Calculations on TiCu2Ni3 (space group Imm2) with EAM (force field) yield a maximum zone-centre vibrational frequency of the computational cell of 422.7 cm^-1 and a mixing enthalpy with respect to F-43m TiCu5 and F-43m TiNi5 of 30.45 meV atom⁻¹. With DFT-r2SCAN, we obtain for a (100) film of PdAu4Ag3 (about 10 Å thick ({110} on the underlying tetragonal axes), with Li for the outermost Ag) a WF of 4.26 eV. Calculations on Ru substituting for Al (RuAl) in Al1 Fe1 (space group Pm-3m, No. 221) (1 of 16 replaced) with WC yield a density of states N(E) averaged over approximately E_F ± 0.4 eV of 1.154 states/eV per atom, a spin polarisation near the Fermi level of -42.49 % and a largest on-site spin moment of 0.713 μ_B. With DFT-r2SCAN, we obtain for Bi substituting for As (BiAs) (site 2 of 2) in As4 Ga7 P3 (space group R3, No. 146) (1 of 8 replaced) an energy of substitution of 1.40 eV.